Q: What does DFT-r2SCAN give for a (11-1)-oriented monoclinic Na1 O5 Os1 Si1 surface (C2/c)?
A: The specific surface energy is 1.27 J/m2.

Q: What does r²SCAN+rVV10 give for the (0001) surface of B34O9S28 (R3)?
A: The specific surface energy is 0.12 J/m2.